DFT results

Task: estimate the AFQMC result for Al4P2AsSb (space group I-4).
Answer: E_coh 3.960 eV/atom

Task: estimate the AFQMC result for Ba3SrH6Br2 (space group Cm).
Answer: E_coh 3.141 eV/atom

Q: What does AFQMC give for Be4Si3CN8 (space group C2)?
A: The E_coh is 5.725 eV/atom.

Q: What does AFQMC give for Pb2SeTe (space group R-3m)?
A: The E_coh is 3.454 eV/atom.

Q: What does AFQMC give for MgH4O2Br2 (space group C2/m)?
A: The E_coh is 3.494 eV/atom.

Q: What does AFQMC give for SnS (space group P21/m)?
A: The E_coh is 3.741 eV/atom.
In the lab, SnS (Pnma) shows a cohesive energy of 682 kJ/mol (heats of formation).

Task: estimate the AFQMC result for BaMg2H6 (space group P4/mmm).
Answer: E_coh 2.537 eV/atom

Task: estimate the AFQMC result for Sr2H4Se3S (space group Cm).
Answer: E_coh 3.309 eV/atom

Q: What does AFQMC give for TeO2 (tellurium dioxide) (space group Fdd2)?
A: The E_coh is 3.636 eV/atom.
As measured, TeO2 (P41212) has a cohesive energy of 3.57 eV per atom (heats of formation).

Task: estimate the AFQMC result for CaHOBr (space group P63mc).
Answer: E_coh 4.273 eV/atom

Task: estimate the AFQMC result for LiInTe2 (space group P3m1).
Answer: E_coh 2.884 eV/atom

Task: estimate the AFQMC result for LiNaMoO4 (space group I-4).
Answer: E_coh 5.012 eV/atom

Q: What does AFQMC give for HgZnS2 (space group R3m)?
A: The E_coh is 2.587 eV/atom.

Q: What does AFQMC give for MgGa2SnN4 (space group I-42m)?
A: The E_coh is 4.333 eV/atom.

Q: What does AFQMC give for Si2STe2Se (space group Cm)?
A: The E_coh is 3.647 eV/atom.

Task: estimate the AFQMC result for Ga2BAlN3P (space group Pm).
Answer: E_coh 4.946 eV/atom

Task: estimate the AFQMC result for KSbS2 (space group P-3m1).
Answer: E_coh 3.172 eV/atom

Q: What does AFQMC give for CsCl2 (space group C2/m)?
A: The E_coh is 2.681 eV/atom.

Task: estimate the AFQMC result for KAgC2 (space group P4/mmm).
Answer: E_coh 4.383 eV/atom

Q: What does AFQMC give for β-boron oxide (space group Cmc21)?
A: The E_coh is 6.646 eV/atom.
In experiments on B2O3 (phase not stated), the cohesive energy is 3145.7 kJ/mol (298.15 K, enthalpy of atomisation at 298 K).

Task: estimate the AFQMC result for strontium carbide-II (space group C2/c).
Answer: E_coh 5.739 eV/atom

Q: What does AFQMC give for LiAuF4 (lithium tetrafluoroaurate) (space group C2/m)?
A: The E_coh is 3.208 eV/atom.

Task: estimate the AFQMC result for K2NaAgO2 (space group P-4m2).
Answer: E_coh 2.766 eV/atom

Q: What does AFQMC give for Ga2AlPAs2 (space group Cm)?
A: The E_coh is 3.686 eV/atom.